[SevenNet-l3i5 (machine-learned potential)] barium nickel nitride (Ba2NiN2) (Fmmm, No. 69): highest zone-centre vibration of the computed cell = 552.4 cm⁻¹